compound, symmetry, case, theory, remark, result
rhombohedral ordered Sn0.2Ge0.8Te0.8Se0.2, R3m, conduction-band electrons, r2SCAN + SOC, "The undoped crystal's own electrons and holes change the coefficient by 10 μV/K or more up to 10¹⁸ per cm³ at 600 K and up to 10¹⁹ at 900 K, and the second set's often at heavier doping and lower temperature too. Those values hang on the gap, and on giving electrons and holes the same relaxation time. r2SCAN usually makes a gap too narrow. HSE06 gives these bands a gap of 0.61 eV", highest power factor normalised by the relaxation time at 300 K 32 ×10¹⁰ W/(m K² s); highest power factor normalised by the relaxation time at 600 K 100 ×10¹⁰ W/(m K² s); highest power factor normalised by the relaxation time at 900 K 180 ×10¹⁰ W/(m K² s)
InS, R3m, electrons, HSE06 + SOC, -, highest power factor normalised by the relaxation time at 300 K 2.0 ×10¹⁰ W/(m K² s)
CaZrO3, Cmcm, holes, r2SCAN + SOC, -, highest power factor normalised by the relaxation time at 300 K 30 ×10¹⁰ W/(m K² s); highest power factor normalised by the relaxation time at 600 K 47 ×10¹⁰ W/(m K² s); highest power factor normalised by the relaxation time at 900 K 50 ×10¹⁰ W/(m K² s)
monoclinic Sr2LaTaO6, P21/c, hole carriers, r2SCAN + SOC, "The holes are so heavy that they may hop rather than move in bands, which the calculation assumes", highest power factor normalised by the relaxation time at 300 K 15 ×10¹⁰ W/(m K² s); highest power factor normalised by the relaxation time at 600 K 18 ×10¹⁰ W/(m K² s); highest power factor normalised by the relaxation time at 900 K 19 ×10¹⁰ W/(m K² s)
orthorhombic ReP3, Pnma, conduction-band electrons, HSE06 + SOC, -, peak thermoelectric power factor per relaxation time at 300 K for a thermopower magnitude of 100 μV/K or more 5.3 ×10¹⁰ W/(m K² s)
monoclinic Ag4HgGe2S7, Cc, hole carriers, r2SCAN + SOC, "The undoped crystal's own electrons and holes change the coefficient by 10 μV/K or more up to 10¹⁹ per cm³ at 900 K, and the second set's often at heavier doping and lower temperature too. Those values hang on the gap, and on giving electrons and holes the same relaxation time. r2SCAN usually makes a gap too narrow. HSE06 gives these bands a gap of 1.62 eV", highest power factor normalised by the relaxation time at 900 K 9.3 ×10¹⁰ W/(m K² s)
SnAs4Se7, P-3m1, holes, r2SCAN + SOC, "The undoped crystal's own electrons and holes change the coefficient by 10 μV/K or more up to 10¹⁸ per cm³ at 300 K, up to 10¹⁹ at 600 K and up to 10²⁰ at 900 K, and the second set's often at heavier doping and lower temperature too. Those values, of which some even have their sign reversed, hang on the gap, and on giving electrons and holes the same relaxation time. r2SCAN usually makes a gap too narrow. HSE06 gives these bands a gap of 0.42 eV", highest power factor normalised by the relaxation time at 300 K 12 ×10¹⁰ W/(m K² s); highest power factor normalised by the relaxation time at 600 K 22 ×10¹⁰ W/(m K² s); highest power factor normalised by the relaxation time at 900 K 30 ×10¹⁰ W/(m K² s)
trigonal Ca5Ta4O15, P-3c1, conduction-band electrons, HSE06 + SOC, -, highest power factor normalised by the relaxation time at 300 K 11 ×10¹⁰ W/(m K² s); highest power factor normalised by the relaxation time at 600 K 24 ×10¹⁰ W/(m K² s); highest power factor normalised by the relaxation time at 900 K 32 ×10¹⁰ W/(m K² s)